Calculated properties

| Formula | Space group | Method | Remark | Formation energy [eV/atom] |
|---|---|---|---|---|
| V2SnS4Se2 | P3m1 | LDA | doubtful: it includes the strain energy of another functional's geometry | -0.61 |
| TlGeS3 | P-31m | LDA | - | -0.28 |
| TaNbIr6 | P-6m2 | RPA@r2SCAN | - | -0.71 |
| AgLiIn2Te4 | P1 | LDA | doubtful: it includes the strain energy of another functional's geometry | -0.33 |
| Ta2Rh2GaAl | P-6m2 | optPBE-vdW | - | -0.52 |
| Co3Ga2Ge2 | R-3m | SOGGA | doubtful: it includes the strain energy of another functional's geometry | -0.36 |
| GdAgOSe | P4/nmm | MACE-MPA-0 (machine-learned potential) | - | -1.99 |
| V3Al | Cmcm | PBEsol | - | -0.14 |
| Sr2ReRhO6 | R-3 | r2SCAN | - | -2.16 |
| TaAg5Zn4 | P4/mmm | HSE06 | - | 0.04 |
| UCu2Si2 | P4/nmm | PET-OMat-S (machine-learned potential) | - | -0.25 |
| Ni3In2 | P-3m1 | RPA@r2SCAN | - | -0.01 |
| La2ScSn2 | Immm | SevenNet-l3i5 (machine-learned potential) | - | -0.72 |
| MnAs2Se2 | P-3m1 | LDA | doubtful: it includes the strain energy of another functional's geometry | -0.02 |
| MgCoCuZn | Pmmm | SevenNet-l3i5 (machine-learned potential) | - | -0.02 |
| ordered Ru2Si0.5Ge0.5 | Pmc21 | r2SCAN | - | -0.24 |
| Sn2GeTe6 | R-3 | rev-vdW-DF2 | - | -0.09 |
| ordered In0.6Al0.4As0.8Sb0.2 | R3m | r2SCAN+D3(BJ) | doubtful: it includes the strain energy of another functional's geometry | -0.36 |
| ScSeF | C2/m | PBEsol | doubtful: it includes the strain energy of another functional's geometry | -2.60 |
| VSn4S10 | P-3m1 | r2SCAN+rVV10 | doubtful: it includes the strain energy of another functional's geometry | -0.64 |
| MoMg6 | Fm-3m | revTPSS | - | 0.30 |
| SnV2S5Te | P3m1 | HSE06+D3(BJ) | doubtful: it includes the strain energy of another functional's geometry | -0.65 |
| TaRuPd4 | F-43m | PBEsol | - | 0.15 |
| Nb2ZrSeTe5 | P3m1 | HSE06+D3(BJ) | doubtful: it includes the strain energy of another functional's geometry | -0.70 |